{"formula": "monoclinic AuNb(PO₄)₂", "sg": "C2/m, #12", "case": "holes", "xc": "r2SCAN + SOC", "remark": "The undoped crystal's own electrons and holes change the coefficient by 10 μV/K or more up to 10¹⁹ per cm³ at 900 K, and the second set's often at heavier doping and lower temperature too. Those values hang on the gap, and on giving electrons and holes the same relaxation time. r2SCAN usually makes a gap too narrow. HSE06 gives these bands a gap of 2.25 eV; The holes are so heavy that they may hop rather than move in bands, which the calculation assumes", "maximum PF/τ at 300 K [×10¹⁰ W/(m K² s)]": 5.4, "maximum PF/τ at 600 K [×10¹⁰ W/(m K² s)]": 3.7, "maximum PF/τ at 900 K [×10¹⁰ W/(m K² s)]": 2.9}
{"formula": "famatinite-type Cu₃SbSe₄", "xc": "PBEsol + SOC", "superconducting critical temperature Tc at μ* = 0.10 [K]": 0.00, "superconducting critical temperature Tc at μ* = 0.16 [K]": 0.00}
{"formula": "LaAs2P", "sg": "Pm", "xc": "r2SCAN + SOC", "remark": "The undoped crystal's own electrons and holes change the coefficient by 10 μV/K or more up to 10¹⁹ per cm³ at 300 K, up to 10²⁰ at 600 K and up to 10²¹ at 900 K, and the second set's often at heavier doping and lower temperature too. Those values, of which some even have their sign reversed, hang on the overlap, and on giving electrons and holes the same relaxation time. r2SCAN can close a real gap. HSE06 gives these bands no gap", "carrier concentration n = p in the undoped material at 300 K [per cm³]": 6.2e+18, "carrier concentration n = p in the undoped material at 600 K [per cm³]": 3.1e+19, "carrier concentration n = p in the undoped material at 900 K [per cm³]": 7.5e+19}
{"formula": "cubic Mg₃HgS₄", "sg": "P-43m, #215", "xc": "r2SCAN", "remark": "signs depend on the cell's orientation", "piezoelectric strain coefficient d14 [pC/N]": 12.1}
{"formula": "trirutile-type magnesium bismuthate", "xc": "r2SCAN + SOC", "remark": "The undoped crystal's own electrons and holes change the coefficient by 10 μV/K or more up to 10¹⁹ per cm³ at 300 K, up to 10²⁰ at 600 K and up to 10²⁰ at 900 K, and the second set's often at heavier doping and lower temperature too. Those values, of which some even have their sign reversed, hang on the gap, and on giving electrons and holes the same relaxation time. r2SCAN usually makes a gap too narrow. HSE06 gives these bands a gap of 1.09 eV", "electrical conductivity per relaxation time σ/τ of the undoped material at 300 K [×10¹⁸ per Ω m s]": 0.099, "electrical conductivity per relaxation time σ/τ of the undoped material at 600 K [×10¹⁸ per Ω m s]": 0.95, "electrical conductivity per relaxation time σ/τ of the undoped material at 900 K [×10¹⁸ per Ω m s]": 2.5}
{"formula": "tetragonal MgInGaS₄", "sg": "I-4, #82", "xc": "r2SCAN", "1D u_rms(Mg) at 0 K [Å]": 0.060, "1D u_rms(In) at 0 K [Å]": 0.042, "1D u_rms(Ga) at 0 K [Å]": 0.044, "1D u_rms(S) at 0 K [Å]": 0.054}
{"formula": "orthorhombic LaInO3", "sg": "Pnma", "case": "O 1s core level", "xc": "HSE06", "binding energy EB (E_VBM = 0) [eV]": 526.27}
{"formula": "La2YTaO7", "sg": "Cmcm", "xc": "HSE06", "high-frequency dielectric constant": 4.12, "refr. index": 2.03, "birefringence magnitude": 0.028, "reflectivity below the band gap": 0.115, "αe [Å³ per formula unit]": 19.6}